Simulation summary

[TASK] interstitial oxygen close to the interface of a-SiO2 on 1L MoS2, interface 2, 7.8 Å into a-SiO2, charge 0: bonded to 1 O + 1 Si, charge -2: bonded to 2 Si (remark: one site in one model; a metastable level in HSE06; the same calculation in HSE06 missed its lab check): transition level above valence band of monolayer MoS2 (0/-1) = 1.24 eV, transition level above valence band of monolayer MoS2 (-1/-2) = 0.37 eV
[TASK] interstitial oxygen close to the interface of a-HfO2 on 1L MoS2, 0.1 Å into the monolayer MoS2 from interface 2, bonded to 3 Hf at charge +2, bonded to 3 Hf at charge -2 (remark: one site in one model; a metastable level in HSE06; includes a wider rearrangement of the stack; the defect moves or rebonds away from this site; the same calculation in HSE06 missed its lab check): transition level above valence band of monolayer MoS2 (+2/+1) = 0.66 eV
[HISS] interstitial oxygen close to the interface of a-Al2O3 on 1L MoS2, at a depth of 5.5 Å in amorphous Al2O3 from interface 1, bonded to 2 Al + 1 O for q = +1 and to 3 Al for q = -2 (remark: one site in one model; not converged with the cell's size; its depth differs with its charge; the same calculation in HSE06 missed its lab check): transition level above valence band of monolayer MoS2 (0/-2) = 1.14 eV